Simulation summary

MgHf2Ni4Al (space group P-3m1) | GAM | density of states N(E) averaged over approximately EF ± 0.4 eV: 0.656 states/eV per atom
Ge5Se6 (space group R-3m), in the Sn5Se6 lattice | vdW-DF2 | density of states N(E) averaged over approximately EF ± 0.4 eV: 0.474 states/eV per atom
CaCoRuSiGe (space group P4mm) | vdW-DF2 | density of states N(E) averaged over approximately EF ± 0.4 eV: 0.735 states/eV per atom
silicon ditelluride (space group Pa-3), -0.8% uniaxial deformation along [111] | optB86b-vdW | density of states N(E) averaged over approximately EF ± 0.4 eV: 0.591 states/eV per atom
Hf2Ga3Si (space group Fddd) | r2SCAN-L | density of states N(E) averaged over approximately EF ± 0.4 eV: 0.631 states/eV per atom
InCo4NiSe8 (space group F-43m) | optB88-vdW | density of states N(E) averaged over approximately EF ± 0.4 eV: 0.525 states/eV per atom
Ru6Al5Si (space group Cmmm) | TM | density of states N(E) averaged over approximately EF ± 0.4 eV: 0.663 states/eV per atom
Pt3In2 (space group P63/mmc), -2% uniaxial strain along [1-100] | r2SCAN (remark: doubtful) | density of states N(E) averaged over approximately EF ± 0.4 eV: 0.210 states/eV per atom
MoSn3S6Se2 (space group C2/m), at 1 GPa | r2SCAN | density of states N(E) averaged over approximately EF ± 0.4 eV: 0.463 states/eV per atom
MnGe2 (space group P4/mmm), without spin polarization | r2SCAN | density of states N(E) averaged over approximately EF ± 0.4 eV: 0.723 states/eV per atom | total energy relative to the ferromagnetically initialized calculation: 317.4 meV per Mn atom
Y3Sb2Bi (space group P-3m1) | r2SCAN | density of states N(E) averaged over approximately EF ± 0.4 eV: 0.124 states/eV per atom
W2Fe3As (space group P63/mmc) | PBEsol | density of states N(E) averaged over approximately EF ± 0.4 eV: 1.181 states/eV per atom | spin polarisation in the vicinity of the Fermi level: -35.07 % | maximum spin magnetic moment on a single atom: 1.112 μB | magneto-crystalline anisotropy energy per atom (positive values indicate an easy axis): -0.536 meV atom⁻¹ | MCA energy density (+ easy axis, − easy plane): -6.980 MJ/m³ | μ_orb of the most magnetic element: 0.069 μB
diyttrium tricarbide (space group I-43d), ε = -3% along [110], all other strain components zero | mBEEF | density of states N(E) averaged over approximately EF ± 0.4 eV: 0.283 states/eV per atom | strain energy: 5.244 meV atom⁻¹ | longitudinal stress in uniaxial tension (+) or compression (−): -6.253 GPa
Ti3Ag3Au (space group Cmcm), Cmcm atomic arrangement with 44% mixed pairs | PBEsol | density of states N(E) averaged over approximately EF ± 0.4 eV: 0.636 states/eV per atom | spin polarisation in the vicinity of the Fermi level: 7.69 % | maximum spin magnetic moment on a single atom: 0.439 μB | energy relative to the Cmcm ordering with 56% unlike pairs: -5.125 meV atom⁻¹
Ta8Co3NiAl12 (space group R-3m), at 10 GPa | TASK | density of states N(E) averaged over approximately EF ± 0.4 eV: 0.636 states/eV per atom
InAs4Al2N7 (space group R3m) | r2SCAN | density of states N(E) averaged over approximately EF ± 0.4 eV: 0.190 states/eV per atom
Sr3TiAl2O9 (space group P-3m1), +1% uniaxial deformation along [0001] | r2SCAN | density of states N(E) averaged over approximately EF ± 0.4 eV: 0.539 states/eV per atom | strain energy: 0.853 meV atom⁻¹ | longitudinal stress in uniaxial tension (+) or compression (−): 2.707 GPa
Y6NbSe12 (space group R-3) | r2SCAN | density of states N(E) averaged over approximately EF ± 0.4 eV: 0.490 states/eV per atom
TiSn3S4Te4 (space group C2) | OFR2 | density of states N(E) averaged over approximately EF ± 0.4 eV: 0.392 states/eV per atom
GePbC2 (space group P3m1), at 1 GPa | LDA | density of states N(E) averaged over approximately EF ± 0.4 eV: 0.121 states/eV per atom
Ti2SSe3 (space group P-1) | vdW-DF2 | density of states N(E) averaged over approximately EF ± 0.4 eV: 0.302 states/eV per atom
Sb4SeS (space group P-3m1) | optPBE-vdW | density of states N(E) averaged over approximately EF ± 0.4 eV: 0.533 states/eV per atom
Hf4NiPd7Sn4 (space group P-43m) | r2SCAN | density of states N(E) averaged over approximately EF ± 0.4 eV: 0.388 states/eV per atom
SnCd7Se4Te4 (space group Pm) | rev-vdW-DF2 | density of states N(E) averaged over approximately EF ± 0.4 eV: 0.203 states/eV per atom
In5Te6 (space group C2/m) | LDA | density of states N(E) averaged over approximately EF ± 0.4 eV: 0.317 states/eV per atom
La3YAu4Pb4 (space group C2/m), in the La3YAu4Ge4 lattice | HSE06 | density of states N(E) averaged over approximately EF ± 0.4 eV: 0.379 states/eV per atom
SrCa3Ir2Ag2N2 (space group Pmna) | PBEsol | density of states N(E) averaged over approximately EF ± 0.4 eV: 0.380 states/eV per atom | polycrystalline shear modulus in the Voigt-Reuss-Hill approximation: 44.81 GPa | polycrystalline Young's modulus (Hill): 114.3 GPa | highest phonon frequency at q = 0 for the cell used in the calculation: 920.7 1/cm | relative energy E_rel (reference: Fmmm ordering): -4.261 meV atom⁻¹ | Hill-averaged Poisson ratio: 0.276
C4H2N2Se4 (space group P21/c), at 4.5 GPa | rVV10 | density of states N(E) averaged over approximately EF ± 0.4 eV: 0.294 states/eV per atom
Fe2Ni9Sn (space group P4/mmm) | mBEEF | density of states N(E) averaged over approximately EF ± 0.4 eV: 0.576 states/eV per atom | spin polarisation in the vicinity of the Fermi level: -51.71 % | maximum spin magnetic moment on a single atom: 3.179 μB
V5B6 (space group Cmmm), +2.4% biaxial strain in the (001) plane, other dimensions held | r2SCAN | density of states N(E) averaged over approximately EF ± 0.4 eV: 0.381 states/eV per atom | strain energy: 22.16 meV atom⁻¹ | ⟨σ∥⟩ (tension positive): 16.32 GPa
Mo3VS8 (space group P-6m2) | LDA | density of states N(E) averaged over approximately EF ± 0.4 eV: 0.231 states/eV per atom | maximum spin magnetic moment on a single atom: 0.009 μB
Au9In4 (space group P-43m), -1.5% biaxial strain in the (001) plane | r2SCAN | density of states N(E) averaged over approximately EF ± 0.4 eV: 0.215 states/eV per atom | strain energy: 3.663 meV atom⁻¹ | ⟨σ∥⟩ (tension positive): -1.882 GPa